Simulation summary

formula, symmetry, method, result
MgPtZn₄, #216, DFT-r2SCAN, Zn–Zn nearest-neighbor distance 2.47 Å; minimum Mg–Zn interatomic distance 2.90 Å; minimum Pt–Zn interatomic distance 2.90 Å
YCu₄Al, #65, DFT-r2SCAN, mean atoms-in-molecules (AIM) basin volume for Y 15.3 Å3; mean atoms-in-molecules (AIM) basin volume for Cu 16.2 Å3; mean atoms-in-molecules (AIM) basin volume for Al 10.3 Å3
magnesium metasilicate post-perovskite, -, DFT-r2SCAN, conduction-band effective mass 0.40 m_0
Ni₂Cu₂AuZn₂, #12, DFT-r2SCAN, "nickel 3d occupation number per atom 9.0; nickel 3d band centre (filled states only, Fermi level at zero) -1.37 eV; copper 3d occupation number per atom 9.8; copper 3d band centre (filled states only, Fermi level at zero) -3.13 eV; gold 5d occupation number per atom 9.7; gold 5d band centre (filled states only, Fermi level at zero) -5.33 eV"
CeCmCl₅, #11, r2SCAN+U, absolute local spin moment on Ce including SOC 1.23 μB; magnitude of the Cm spin magnetic moment with spin-orbit coupling 6.68 μB
LaCuAu₄Al₂, #166, DFT-r2SCAN, average volume per atom 18.9 A^3/atom
Sc₄RhCu₂Al, #166, DFT-r2SCAN, colour parameter L* 73; colour parameter a* 2; CIELAB yellow-blue coordinate b* 3; C* value in CIELAB color space 4
Pt2TaGa, P4/mmm, DFT-r2SCAN, "platinum 5d occupation number per atom 8.9; platinum 5d band centre (filled states only, Fermi level at zero) -4.44 eV; tantalum 5d occupation number per atom 4.0; tantalum 5d band centre (filled states only, Fermi level at zero) -2.99 eV; gallium 4s occupation number per atom 1.1; gallium 4s band centre (filled states only, Fermi level at zero) -8.25 eV"